{"compound": "As replacing Si at the (131) twin boundary in C54-phase TiSi2", "system": "one solute atom per 0.73 nm², with a the shortest axis and c the longest", "method": "PBEsol", "remark": "not checked against measurements", "minimum segregation energy over all sites, relative to a substitutional site in bulk TiSi2 (negative if bound) [eV]": -0.03}
{"compound": "Al substituting for Ti at the coincidence interface of C54 TiSi2(001) with two sheets of graphene", "system": "substituting on the most open Ti site, one solute atom per 0.59 nm², matched at 1:4 surface cells, rotated by 0.1°, graphene strained by -2.8% and -3.4%, with a the shortest axis and c the longest", "method": "r2SCAN+rVV10", "remark": "not checked against measurements; an idealized interface, with no sites tried inside the graphene", "energy of the segregated solute minus that of the solute on a substitutional site in bulk TiSi2 [eV]": -1.48}
{"compound": "As substituting for Si at the coincidence interface of C54 TiSi2(001) with Ru(0001)", "system": "one solute atom per 0.79 nm², matched at 1:3 surface cells, rotated by 29.9°, Ru strained by 2% and 1.4%, with a the shortest axis and c the longest", "method": "RPBE", "remark": "not checked against measurements; an idealized interface, with no sites tried inside the Ru", "minimum segregation energy over all sites, relative to a substitutional site in bulk TiSi2 (negative if bound) [eV]": -0.07}
{"compound": "P on an interfacial Ti site (coherent interface, C54 TiSi2(001) / O-terminated α-quartz SiO2(0001))", "system": "substituting on the most open Ti site, one solute atom per 0.59 nm², matched at 1:1 surface cells, rotated by 0.1°, SiO2 strained by -2.9% and -3.4%, with a the shortest axis and c the longest", "method": "r2SCAN", "remark": "not checked against measurements; an idealized interface, with no sites tried inside the SiO2", "energy of the segregated solute minus that of the solute on a substitutional site in bulk TiSi2 [eV]": -2.62}
{"compound": "As substituting for Si at the coincidence interface of C54 TiSi2(001) with Si-terminated 3C-SiC(111)", "system": "one solute atom per 0.59 nm², matched at 3:7 surface cells, rotated by 10.7°, SiC strained by 1.6% and 1%, with a the shortest axis and c the longest", "method": "RPBE", "remark": "not checked against measurements; an idealized interface, with no sites tried inside the SiC", "minimum segregation energy over all sites, relative to a substitutional site in bulk TiSi2 (negative if bound) [eV]": -0.08}
{"compound": "S substituting for Si at the coincidence interface of C54 TiSi2(001) with Ti-terminated TiN(111)", "system": "substituting for Si 1.3 Å from the interface plane, one solute atom per 1.38 nm², matched at 7:19 surface cells, rotated by 4.2°, TiN strained by -3.1% and -3.6%, with a the shortest axis and c the longest", "method": "r2SCAN", "remark": "not checked against measurements; an idealized interface, with no sites tried inside the TiN; may not be fully relaxed; the host has moments that may be an artifact; the interface was relaxed in a higher electronic state", "energy of the segregated solute minus that of the solute on a substitutional site in bulk TiSi2 [eV]": -0.56}